Relaxed structures from a DFT study of atomic C adsorbed on Rh(211) precovered with 16.9 O per nm²

They can include metastable forms and reference structures, such as a clean host or a free molecule. Learned potentials proposed many of the starting structures, and made any amorphous part.

A slab (CO18Rh72), relaxed in rev-vdW-DF2 with the first 36 atoms held:
91
Lattice="10.4379 0 0 -2.0876 10.227 0 0 0 25" pbc="T T F"
Rh 9.394 0.852 6
Rh 7.307 2.557 6
Rh 5.219 4.261 6
Rh 3.131 5.966 6
Rh 1.044 7.67 6
Rh -1.044 9.375 6
Rh 3.479 0 6.778
Rh 1.392 1.704 6.778
Rh -0.696 3.409 6.778
Rh 7.654 5.114 6.778
Rh 5.567 6.818 6.778
Rh 3.479 8.523 6.778
Rh 5.915 0.852 7.556
Rh 3.827 2.557 7.556
Rh 1.74 4.261 7.556
Rh -0.348 5.966 7.556
Rh 8.002 7.67 7.556
Rh 5.915 9.375 7.556
Rh 0 0 8.334
Rh 8.35 1.704 8.334
Rh 6.263 3.409 8.334
Rh 4.175 5.114 8.334
Rh 2.088 6.818 8.334
Rh 0 8.523 8.334
Rh 2.436 0.852 9.112
Rh 0.348 2.557 9.112
Rh 8.698 4.261 9.112
Rh 6.611 5.966 9.112
Rh 4.523 7.67 9.112
Rh 2.436 9.375 9.112
Rh 6.959 0 9.89
Rh 4.871 1.704 9.89
Rh 2.783 3.409 9.89
Rh 0.696 5.114 9.89
Rh -1.392 6.818 9.89
Rh 6.959 8.523 9.89
Rh 9.391 0.865 10.632
Rh 7.302 2.562 10.641
Rh 3.137 5.952 10.646
Rh 1.063 7.672 10.619
Rh -1.045 9.377 10.64
Rh 5.216 4.248 10.686
Rh 3.458 0.005 11.392
Rh 1.37 1.721 11.431
Rh -0.685 3.42 11.425
Rh 7.668 5.102 11.44
Rh 5.586 6.805 11.448
Rh 3.482 8.533 11.417
Rh 5.905 0.878 12.17
Rh 3.786 2.506 12.207
Rh 1.78 4.287 12.191
Rh -0.312 5.987 12.165
Rh 8.043 7.7 12.175
Rh 5.872 9.312 12.18
Rh 0.018 8.568 12.938
Rh 0.113 0.042 12.999
Rh 8.377 1.743 12.964
Rh 6.231 3.357 13.034
Rh 4.177 5.136 13.024
Rh 2.127 6.825 12.989
C 6.656 10.189 13.717
Rh 0.353 2.551 13.851
Rh 4.574 7.779 13.972
Rh 2.367 9.293 13.997
O 3.259 1.821 14.054
O -0.611 5.726 14.083
Rh 6.536 5.97 14.058
O 5.76 0.527 14.154
O 1.699 4.02 14.226
O 7.709 7.604 14.155
Rh 8.589 4.158 14.301
O 5.37 4.45 14.428
O 1.158 7.838 14.415
O 3.366 6.284 14.454
O 7.419 2.584 14.584
Rh 2.066 0.36 14.72
Rh 7.398 9.239 15.346
Rh 7.428 0.541 15.401
O -0.413 3.528 15.469
O 7.788 5.513 15.522
O 5.376 8.752 15.489
Rh 4.493 1.197 15.596
Rh 0.71 5.18 15.647
Rh -1.38 7.138 15.584
O -1.035 9.189 15.617
Rh 2.564 2.895 15.657
O 8.999 0.446 16.507
O 6.007 0.924 16.64
O 2.012 4.333 16.739
O -0.162 6.392 16.811
O 3.462 1.937 17.01

A slab (CO18Rh72), relaxed in rev-vdW-DF2 with the first 36 atoms held:
91
Lattice="10.4379 0 0 -2.0876 10.227 0 0 0 25" pbc="T T F"
Rh 9.394 0.852 6
Rh 7.307 2.557 6
Rh 5.219 4.261 6
Rh 3.131 5.966 6
Rh 1.044 7.67 6
Rh -1.044 9.375 6
Rh 3.479 0 6.778
Rh 1.392 1.704 6.778
Rh -0.696 3.409 6.778
Rh 7.654 5.114 6.778
Rh 5.567 6.818 6.778
Rh 3.479 8.523 6.778
Rh 5.915 0.852 7.556
Rh 3.827 2.557 7.556
Rh 1.74 4.261 7.556
Rh -0.348 5.966 7.556
Rh 8.002 7.67 7.556
Rh 5.915 9.375 7.556
Rh 0 0 8.334
Rh 8.35 1.704 8.334
Rh 6.263 3.409 8.334
Rh 4.175 5.114 8.334
Rh 2.088 6.818 8.334
Rh 0 8.523 8.334
Rh 2.436 0.852 9.112
Rh 0.348 2.557 9.112
Rh 8.698 4.261 9.112
Rh 6.611 5.966 9.112
Rh 4.523 7.67 9.112
Rh 2.436 9.375 9.112
Rh 6.959 0 9.89
Rh 4.871 1.704 9.89
Rh 2.783 3.409 9.89
Rh 0.696 5.114 9.89
Rh -1.392 6.818 9.89
Rh 6.959 8.523 9.89
Rh 9.397 0.856 10.646
Rh 7.297 2.558 10.642
Rh 3.142 5.968 10.644
Rh 1.062 7.678 10.648
Rh -1.038 9.383 10.636
Rh 5.204 4.261 10.671
Rh 3.493 0.018 11.393
Rh 1.393 1.727 11.412
Rh -0.698 3.428 11.415
Rh 7.659 5.121 11.43
Rh 3.495 8.516 11.423
Rh 5.578 6.805 11.476
Rh -0.328 5.99 12.13
Rh 5.931 0.868 12.215
Rh 1.709 4.242 12.217
Rh 8.037 7.715 12.161
Rh 5.949 9.408 12.153
Rh 3.816 2.552 12.314
Rh 4.11 5.092 12.938
Rh 0.036 0.004 12.977
Rh 8.339 1.694 13.006
Rh 6.304 3.386 12.967
Rh 2.056 6.753 12.991
Rh 0 8.547 12.985
Rh 0.388 2.564 13.814
Rh 2.451 0.944 13.887
Rh 2.372 9.326 13.893
O -0.476 5.642 14.069
Rh 4.44 7.499 14.057
O 5.633 9.052 14.084
C 3.562 2.444 14.246
Rh 8.625 4.116 14.236
Rh 6.601 5.985 14.176
O 7.854 7.527 14.159
O 5.627 0.608 14.255
O 9.58 1.027 14.384
O 5.376 4.465 14.406
O 1.197 7.862 14.409
O -0.813 9.659 14.442
O 7.381 2.644 14.461
O 3.215 6.008 14.614
Rh 1.052 4.879 15.261
O -0.262 3.489 15.393
Rh 3.732 3.965 15.543
Rh -1.189 6.871 15.549
O 7.899 5.415 15.564
Rh 6.641 8.261 15.65
Rh 4.408 9.613 15.662
Rh 4.548 1.557 15.765
O 0.257 6.168 16.491
O 2.2 4.165 16.565
O 8.18 7.965 16.684
O 2.982 10.197 16.74
O 4.473 2.905 17.007
O 5.466 8.853 17.021

A slab (CO18Rh72), relaxed in rev-vdW-DF2 with the first 36 atoms held:
91
Lattice="10.4379 0 0 -2.0876 10.227 0 0 0 25" pbc="T T F"
Rh 9.394 0.852 6
Rh 7.307 2.557 6
Rh 5.219 4.261 6
Rh 3.131 5.966 6
Rh 1.044 7.67 6
Rh -1.044 9.375 6
Rh 3.479 0 6.778
Rh 1.392 1.704 6.778
Rh -0.696 3.409 6.778
Rh 7.654 5.114 6.778
Rh 5.567 6.818 6.778
Rh 3.479 8.523 6.778
Rh 5.915 0.852 7.556
Rh 3.827 2.557 7.556
Rh 1.74 4.261 7.556
Rh -0.348 5.966 7.556
Rh 8.002 7.67 7.556
Rh 5.915 9.375 7.556
Rh 0 0 8.334
Rh 8.35 1.704 8.334
Rh 6.263 3.409 8.334
Rh 4.175 5.114 8.334
Rh 2.088 6.818 8.334
Rh 0 8.523 8.334
Rh 2.436 0.852 9.112
Rh 0.348 2.557 9.112
Rh 8.698 4.261 9.112
Rh 6.611 5.966 9.112
Rh 4.523 7.67 9.112
Rh 2.436 9.375 9.112
Rh 6.959 0 9.89
Rh 4.871 1.704 9.89
Rh 2.783 3.409 9.89
Rh 0.696 5.114 9.89
Rh -1.392 6.818 9.89
Rh 6.959 8.523 9.89
Rh 9.4 0.862 10.64
Rh 7.306 2.558 10.643
Rh 5.223 4.264 10.646
Rh 3.122 5.966 10.648
Rh -1.044 9.365 10.646
Rh 1.037 7.661 10.656
Rh 3.486 0.004 11.411
Rh 1.403 1.717 11.408
Rh -0.681 3.416 11.391
Rh 7.642 5.138 11.407
Rh 5.575 6.832 11.413
Rh 3.494 8.518 11.44
Rh 5.948 0.893 12.16
Rh 3.856 2.607 12.162
Rh 1.773 4.303 12.199
Rh 8.036 7.708 12.203
Rh 5.951 9.414 12.153
Rh -0.35 5.967 12.307
Rh 0.007 0.007 12.973
Rh 8.36 1.71 12.997
Rh 6.274 3.408 12.984
Rh 4.186 5.131 13.001
Rh 2.072 6.822 13.002
Rh 0.01 8.511 13.004
Rh 8.66 4.224 13.805
Rh 2.386 0.781 13.981
Rh 0.318 2.493 14.021
Rh 2.399 9.325 14.003
O 5.698 0.633 14.134
O 3.631 2.286 14.118
Rh 6.592 5.91 14.122
Rh 4.42 7.603 14.139
O 5.676 9.17 14.09
O 1.56 4.008 14.199
C -0.565 5.682 14.184
O 7.858 7.476 14.208
O 9.548 1.016 14.444
O 7.471 2.756 14.438
O 5.369 4.416 14.419
O 3.227 6.102 14.442
O -0.907 9.56 14.432
O 1.205 7.867 14.457
O 5.735 7.033 15.523
Rh 4.421 1.194 15.708
Rh 2.47 2.887 15.685
Rh 0.206 4.622 15.684
Rh 8.785 6.324 15.697
Rh 6.897 8.623 15.706
Rh 4.547 9.883 15.669
O 8.245 7.862 16.722
O 1.618 4.022 16.873
O 5.487 0.364 17.003
O 5.818 9.475 16.997
O 3.311 1.902 17.058
O -0.902 5.272 17.052

A slab (CO18Rh72), relaxed in rev-vdW-DF2 with the first 36 atoms held:
91
Lattice="10.4379 0 0 -2.0876 10.227 0 0 0 25" pbc="T T F"
Rh 9.394 0.852 6
Rh 7.307 2.557 6
Rh 5.219 4.261 6
Rh 3.131 5.966 6
Rh 1.044 7.67 6
Rh -1.044 9.375 6
Rh 3.479 0 6.778
Rh 1.392 1.704 6.778
Rh -0.696 3.409 6.778
Rh 7.654 5.114 6.778
Rh 5.567 6.818 6.778
Rh 3.479 8.523 6.778
Rh 5.915 0.852 7.556
Rh 3.827 2.557 7.556
Rh 1.74 4.261 7.556
Rh -0.348 5.966 7.556
Rh 8.002 7.67 7.556
Rh 5.915 9.375 7.556
Rh 0 0 8.334
Rh 8.35 1.704 8.334
Rh 6.263 3.409 8.334
Rh 4.175 5.114 8.334
Rh 2.088 6.818 8.334
Rh 0 8.523 8.334
Rh 2.436 0.852 9.112
Rh 0.348 2.557 9.112
Rh 8.698 4.261 9.112
Rh 6.611 5.966 9.112
Rh 4.523 7.67 9.112
Rh 2.436 9.375 9.112
Rh 6.959 0 9.89
Rh 4.871 1.704 9.89
Rh 2.783 3.409 9.89
Rh 0.696 5.114 9.89
Rh -1.392 6.818 9.89
Rh 6.959 8.523 9.89
Rh 9.404 0.866 10.636
Rh 7.304 2.557 10.64
Rh 3.129 5.984 10.647
Rh -1.032 9.365 10.643
Rh 5.222 4.274 10.659
Rh 1.029 7.651 10.678
Rh 1.411 1.708 11.412
Rh -0.698 3.438 11.437
Rh 7.649 5.129 11.419
Rh 5.572 6.826 11.439
Rh 3.497 8.528 11.431
Rh 1.4 10.221 11.427
Rh 1.788 4.303 12.118
Rh 8.008 7.692 12.144
Rh 5.947 0.886 12.158
Rh 3.857 2.583 12.177
Rh 5.938 9.407 12.16
Rh -0.373 5.946 12.415
Rh 2.12 6.854 12.94
Rh 8.358 1.695 12.956
Rh 6.271 3.424 13.007
Rh 4.173 5.125 13.011
Rh -0.021 8.505 12.996
Rh 8.344 10.209 12.966
Rh 0.281 2.466 13.922
Rh 2.348 0.746 14.045
O 1.471 3.966 13.989
Rh 8.777 4.231 13.999
O 7.811 7.315 14.028
O 5.689 0.638 14.135
Rh 2.406 9.338 14.069
O 3.538 2.288 14.16
Rh 6.523 5.809 14.248
O 5.741 9.162 14.151
Rh 4.44 7.641 14.265
O 9.53 1.007 14.423
O 7.493 2.714 14.389
O 5.261 4.33 14.45
C -0.399 5.74 14.379
O 3.198 6.136 14.53
O 1.199 7.86 14.516
O -0.967 9.498 14.462
Rh 1.179 6.064 15.509
Rh 7.185 8.544 15.485
Rh 2.292 3.084 15.565
O 7.814 5.036 15.585
O 5.811 7.101 15.596
Rh 4.457 1.252 15.688
Rh 4.594 9.968 15.661
Rh -1.208 6.236 16.136
O 1.602 4.547 16.512
O 8.389 7.73 16.725
O 6.135 9.652 16.658
O 3.339 2.223 16.876
O 5.576 0.499 17.004

A slab (CO18Rh72), relaxed in rev-vdW-DF2 with the first 36 atoms held:
91
Lattice="10.4379 0 0 -2.0876 10.227 0 0 0 25" pbc="T T F"
Rh 9.394 0.852 6
Rh 7.307 2.557 6
Rh 5.219 4.261 6
Rh 3.131 5.966 6
Rh 1.044 7.67 6
Rh -1.044 9.375 6
Rh 3.479 0 6.778
Rh 1.392 1.704 6.778
Rh -0.696 3.409 6.778
Rh 7.654 5.114 6.778
Rh 5.567 6.818 6.778
Rh 3.479 8.523 6.778
Rh 5.915 0.852 7.556
Rh 3.827 2.557 7.556
Rh 1.74 4.261 7.556
Rh -0.348 5.966 7.556
Rh 8.002 7.67 7.556
Rh 5.915 9.375 7.556
Rh 0 0 8.334
Rh 8.35 1.704 8.334
Rh 6.263 3.409 8.334
Rh 4.175 5.114 8.334
Rh 2.088 6.818 8.334
Rh 0 8.523 8.334
Rh 2.436 0.852 9.112
Rh 0.348 2.557 9.112
Rh 8.698 4.261 9.112
Rh 6.611 5.966 9.112
Rh 4.523 7.67 9.112
Rh 2.436 9.375 9.112
Rh 6.959 0 9.89
Rh 4.871 1.704 9.89
Rh 2.783 3.409 9.89
Rh 0.696 5.114 9.89
Rh -1.392 6.818 9.89
Rh 6.959 8.523 9.89
Rh 9.397 0.857 10.63
Rh 7.297 2.563 10.621
Rh -1.043 9.372 10.624
Rh 5.224 4.261 10.667
Rh 3.122 5.961 10.654
Rh 1.036 7.679 10.671
Rh 3.458 0.01 11.418
Rh 1.385 1.73 11.448
Rh -0.684 3.419 11.404
Rh 7.672 5.095 11.432
Rh 5.57 6.822 11.416
Rh 3.477 8.531 11.422
Rh 5.912 0.874 12.165
Rh 3.851 2.599 12.158
Rh 1.781 4.313 12.22
Rh -0.331 5.995 12.182
Rh 8.02 7.671 12.179
Rh 5.863 9.314 12.195
Rh 0.011 0.04 12.923
Rh 8.363 1.736 12.932
Rh 6.255 3.362 13.019
Rh 4.188 5.173 13.022
Rh 2.118 6.845 13.02
Rh -0.066 8.527 13.043
Rh 0.347 2.594 13.78
C 6.573 10.195 13.769
Rh 6.552 5.921 13.963
Rh 4.603 7.788 14.015
Rh 2.38 9.309 13.974
Rh 2.25 0.784 14.089
O 3.579 2.188 14.081
O -0.621 5.605 14.108
O 5.774 0.523 14.154
O 7.716 7.476 14.175
O 1.684 4.065 14.292
Rh 8.56 4.086 14.256
O 5.384 4.454 14.433
O 1.173 7.867 14.444
O 3.388 6.302 14.457
O 7.376 2.545 14.582
O -1.078 9.558 14.601
Rh 7.434 0.484 15.402
O -0.494 3.329 15.442
Rh 7.341 9.109 15.421
Rh 4.533 1.228 15.608
Rh 8.736 6.449 15.592
O 5.372 8.695 15.605
Rh 2.647 2.968 15.705
Rh 0.545 4.971 15.832
O 8.985 0.373 16.518
O 8.111 7.841 16.649
O 6.01 0.854 16.666
O 1.885 4.219 16.888
O 3.524 1.961 17.037
O -0.612 5.814 17.026

A slab (O18Rh72), relaxed in rev-vdW-DF2 with the first 36 atoms held:
90
Lattice="10.4379 0 0 -2.0876 10.227 0 0 0 25" pbc="T T F"
Rh 9.394 0.852 6
Rh 7.307 2.557 6
Rh 5.219 4.261 6
Rh 3.131 5.966 6
Rh 1.044 7.67 6
Rh -1.044 9.375 6
Rh 3.479 0 6.778
Rh 1.392 1.704 6.778
Rh -0.696 3.409 6.778
Rh 7.654 5.114 6.778
Rh 5.567 6.818 6.778
Rh 3.479 8.523 6.778
Rh 5.915 0.852 7.556
Rh 3.827 2.557 7.556
Rh 1.74 4.261 7.556
Rh -0.348 5.966 7.556
Rh 8.002 7.67 7.556
Rh 5.915 9.375 7.556
Rh 0 0 8.334
Rh 8.35 1.704 8.334
Rh 6.263 3.409 8.334
Rh 4.175 5.114 8.334
Rh 2.088 6.818 8.334
Rh 0 8.523 8.334
Rh 2.436 0.852 9.112
Rh 0.348 2.557 9.112
Rh 8.698 4.261 9.112
Rh 6.611 5.966 9.112
Rh 4.523 7.67 9.112
Rh 2.436 9.375 9.112
Rh 6.959 0 9.89
Rh 4.871 1.704 9.89
Rh 2.783 3.409 9.89
Rh 0.696 5.114 9.89
Rh -1.392 6.818 9.89
Rh 6.959 8.523 9.89
Rh 9.395 0.855 10.631
Rh 7.305 2.556 10.641
Rh 5.218 4.261 10.646
Rh 1.051 7.678 10.646
Rh -1.042 9.371 10.637
Rh 3.125 5.966 10.652
Rh 3.483 0.003 11.419
Rh 1.406 1.717 11.399
Rh -0.682 3.426 11.392
Rh 7.659 5.132 11.43
Rh 5.575 6.828 11.41
Rh 3.492 8.516 11.451
Rh 5.95 0.891 12.162
Rh 3.861 2.606 12.184
Rh 1.756 4.311 12.196
Rh -0.369 5.941 12.195
Rh 8.044 7.696 12.163
Rh 5.947 9.415 12.169
Rh 8.35 1.721 12.985
Rh 6.28 3.412 12.988
Rh 4.187 5.142 13.009
Rh 2.031 6.795 13.007
Rh -0.018 8.469 12.999
Rh 8.348 10.226 12.954
Rh 8.745 4.309 13.818
Rh 0.294 2.503 13.925
Rh 2.382 0.804 13.974
Rh 2.35 9.286 13.992
O 5.653 0.603 14.117
Rh 6.618 5.869 14.1
O 7.963 7.385 14.136
Rh 4.446 7.638 14.142
O 3.598 2.343 14.165
O 1.505 4.036 14.181
O 5.729 9.193 14.151
O 9.553 1.032 14.412
O 7.531 2.825 14.417
O 5.368 4.411 14.425
O 3.243 6.139 14.435
O -0.909 9.568 14.413
O 1.154 7.82 14.46
O 5.815 7.039 15.49
Rh 8.764 6.165 15.595
Rh 7.089 8.558 15.594
Rh 4.5 9.898 15.647
Rh 4.406 1.189 15.687
Rh 2.262 2.85 15.727
Rh 0.173 4.442 15.708
O 8.42 7.768 16.614
O 5.986 9.575 16.743
O 5.461 0.347 17.001
O 3.254 1.893 17.007
O 1.019 3.36 17.033
O -1.02 5.12 16.982
